Simulation summary

| formula | space group | system | functional | remark | result | observed |
|---|---|---|---|---|---|---|
| Dy3Sc2Ga3O12 garnet | - | - | r2SCAN meta-GGA | 4f moments left out | magnetic moment per atom 0.0 Bohr magnetons per atom | - |
| KPt2Te3(0001) surface | R-3m | - | r2SCAN+rVV10 | - | surface energy γ 0.2 J/m^2 | - |
| Cs3KW2S8 | Pbcn | - | HSE06+D3 | - | volume per atom 31 A^3/atom | - |
| LaSmAl2O6(211) surface | Pmn21 | - | r2SCAN meta-GGA | - | surface energy γ 1.6 J/m^2 | - |
| GdAg11GaAs3Se16 | Cm | - | r2SCAN+rVV10 | - | E_f -0.3 eV/atom | - |
| LiCuNi8Co8Ga6O32 | P-4m2 | - | r2SCAN meta-GGA | - | volume per atom 10 A^3/atom | - |
| Fe2MnSi(112) surface | P42/mmc | - | RPBE | - | ΔE_N (RPBE) -0.75 eV | - |
| BiSbO2S | C2/m | - | r2SCAN meta-GGA | - | volume per atom 21 A^3/atom | - |
| Ca2BeZn3P4(0001) surface | P-3m1 | - | the study of adsorption in HSE06 (starting from r2SCAN's structures) | - | CO adsorption energy (HSE06) -0.61 eV | - |
| ZnNiF6 | R-3 | - | HSE06 hybrid DFT | - | calculated E_g (direct) 3.69 eV | - |
| NiGe2 (nickel digermanide) | Cmcm | - | r2SCAN meta-GGA | - | magnetic moment per atom 0.0 Bohr magnetons per atom | - |
| Y3Zr2Sn3 | P63/mcm | - | r2SCAN meta-GGA | - | E_f -0.8 eV/atom | - |
| KTb2I7 | C2/m | (11-1) surface, against: Si | band alignment (HSE06, as a correction to r2SCAN+rVV10) | about 0.8 eV less on a face of like energy; 4f levels left out | HSE06 hole barrier Φ_h from Si at the lowest-energy surface 0.64 eV; lowest barrier to carrier injection from silicon with the HSE06 hybrid functional 0.64 eV | - |
| CsNd2CuSe3S | Cmcm | - | HSE06 hybrid DFT | - | volume per atom 29 A^3/atom | - |
| Co5Ge | P4/mmm | (111) surface | r2SCAN meta-GGA | - | surface energy γ 2.0 J/m^2 | - |
| La2YThN4 | R-3m | - | DFT (PBEsol) | - | magnetic moment per atom 0.0 Bohr magnetons per atom | - |
| pyrochlore lanthanum hafnate | - | - | HSE06 hybrid DFT | - | calculated E_g (direct) 5.95 eV; density ρ 7.95 g/cm³; decomposition energy ΔE_d (compound minus competing phases) -66 meV/atom | density = 7.84 g/cm³ (pyrochlore) |
| Hf27Te8Se10 | I4mm | spin polarization neglected | r2SCAN+rVV10 | - | density ρ 10.86 g/cm³; cohesive energy 5.97 eV/atom; density of states at the Fermi level 0.326 per eV per atom | - |
| GdLu2H3O3 | Imm2 | - | r2SCAN meta-GGA | - | maximum on-site magnetic moment 6.84 μB; saturation magnetisation μ_0M_s 0.00 T; lowest energy among non-FM spin configurations, referenced to FM -2 meV per magnetic atom | - |
| Ba4Hf3O8(O2)2 | C2/c | - | r2SCAN+rVV10 | - | modulus of rigidity 65 GPa; Young's modulus 167 GPa | - |
| Sc6Pd6CuAl16 | Immm | N_i center | r2SCAN meta-GGA | - | binding energy (BE) of one additional N atom 4.53 eV; relaxation volume of one N interstitial -4.3 Å³; M_tot(host cell + one N atom) − M_tot(host cell) -6.06 μB | - |
| In4AsP3 | I-42m | - | HSE06+D3 | - | E_f -0.3 eV/atom | - |
| BaMgO2 | P3121 | - | r2SCAN+U | - | modulus of rigidity 43 GPa; Young's modulus 110 GPa | - |
| TaNb(212) surface | P4/nmm | - | r2SCAN meta-GGA | - | work function 3.9 eV | - |